{"formula": "hexagonal YbHgSn", "sg": "P63mc, hexagonal", "case": "-1% biaxial strain in the (0001) plane", "xc": "r2SCAN+SOC", "strain energy Es [meV/atom]": 1.822, "mean in-plane normal stress in the tension-positive convention [GPa]": -1.340}
{"formula": "monoclinic Al4GeO8", "sg": "C2/m, monoclinic", "case": "-1% uniaxial strain along [100]", "xc": "PBEsol", "static εr": 9}
{"formula": "tetragonal MgCdZn2Te4", "sg": "P-42m, tetragonal", "xc": "GW (G₀W₀@r2SCAN)", "theoretical band gap [eV]": 2.5}
{"formula": "tetragonal Y6PdPtAg4", "sg": "I4/mmm, tetragonal", "xc": "PBEsol", "bulk modulus B0 [GPa]": 86}